Sr₃Zn₂Ga₄ [C2/m] by r2SCAN => C11 71.5 GPa, C12 34.6 GPa, C13 22.0 GPa, C22 85.1 GPa, C23 30.8 GPa, C33 81.9 GPa
SrLaB₁₂ [P4/mmm] by r2SCAN => unsigned quadrupole coupling constant (QCC) of La 0.742 MHz, highest NQR transition frequency for La 0.159 MHz
MgCu₄Si₂ [R3̄m] by r2SCAN => shear modulus μ 37.6 GPa, modulus of elasticity 100 GPa, Poisson's ratio 0.34, ρ_calc 5.75 g cm⁻³, bulk modulus 96.2 GPa, universal anisotropy 4.4
K5BaH7 [Cmcm] by r2SCAN => E_form -0.34 eV/atom
C₇H₈O₂S [P1̄] by r²SCAN+rVV10 => E_form -0.21 eV/atom
Pr2NiO4 [P42/ncm] by r²SCAN+U => mean atoms-in-molecules (AIM) basin volume for Pr 17.1 Å³, mean atoms-in-molecules (AIM) basin volume for Ni 8.0 Å³, mean atoms-in-molecules (AIM) basin volume for O 12.9 Å³
BaUON₂ [P4/mmm] by r²SCAN + spin-orbit coupling => spin splitting of the valence band 0.00 meV, valence-band spin-splitting strength αv 0.00 eV Å, SOC-induced conduction-band spin splitting 0.00 meV, spin-splitting parameter α of the conduction band 0.00 eV Å
VCuZn₂ [P4/mmm] by r2SCAN => volume per atom 13.2 Å3/atom
PmTb₃S₆ [P2₁/m] by r2SCAN => DOS effective mass md* of the conduction band 0.88 m₀, effective DOS Nc (T = 300 K) 2.1e+19 cm^-3, energy of the next conduction band above the lowest one 0.58 eV, valence-band hole effective mass 0.75 m₀, DOS effective mass m*_DOS (holes) 1.0 m₀, effective density of states in the valence band at 300 K 2.6e+19 cm^-3
SrZrO₃ [P4mm] by r2SCAN => electron band mass 0.63 m₀
BiFeO₃ [C2/c] by r²SCAN+U => C11 223 GPa, C12 57.4 GPa, C13 98.1 GPa, C22 175 GPa, C23 62.1 GPa, C33 257 GPa
C₁₃H₁₀BF₂N₃ [Cc] by r²SCAN+rVV10 => E(VB) − E(VB−1) 0.00 eV
Sc₂Zr₄Ti [R3m] by r2SCAN => per-atom electron population of the occupied Sc(3d) states 1.8, scandium 3d band centre (filled states only, Fermi level at zero) -0.97 eV, per-atom electron population of the occupied Zr(4d) states 3.1, zirconium 4d band centre (filled states only, Fermi level at zero) -1.35 eV, per-atom electron population of the occupied Ti(3d) states 2.8, titanium 3d band centre (filled states only, Fermi level at zero) -1.25 eV
C₂H₄BrN₃ [P2₁/c] by r²SCAN + spin-orbit coupling => spin splitting of the valence band 0.00 meV, valence-band spin-splitting strength αv 0.00 eV Å, SOC-induced conduction-band spin splitting 0.00 meV, spin-splitting parameter α of the conduction band 0.00 eV Å
Ca5Ag4 [C2/m] by r2SCAN => volume-specific absorption cross-section σ_abs/V of a small sphere in H₂O (400–700 nm) 51 μm²/μm³, volume-specific absorption cross-section σ_abs/V of a small sphere in H₂O (700–1350 nm) 5.2 μm²/μm³
Nb₃AsTe₃ [P6₃/m] by HSE06 => calculated energy gap 0.00 eV